{"formula": "NiV2F12", "sg": "P-1", "case": "neutral F vacancy (site 3 of 6), 45-atom cell", "xc": "r2SCAN+rVV10", "remark": "doubtful: a label or description may not fit the structure that was computed", "mean outward shift of the defect site's first shell of neighbours [Å]": -0.064, "largest shift of a host atom [Å]": 2.404}
{"formula": "(10-10) Rh3Y2Si surface", "sg": "P6_3/mmc, hexagonal", "case": "9.5 Å thick layer", "xc": "DFT (r2SCAN)", "calculated band gap [eV]": 0.00}
{"formula": "(100) SnCd3Se4 surface", "sg": "I-42m, tetragonal", "case": "12.5 Å thick layer", "xc": "N12", "electron affinity [eV]": 4.38}
{"formula": "PdCo", "case": "slab model of the (0001) surface, ~8 Å slab cut parallel to the {111} planes of the cubic parent structure", "xc": "DFT (r2SCAN)", "magnetic moment [μB/atom]": 1.10}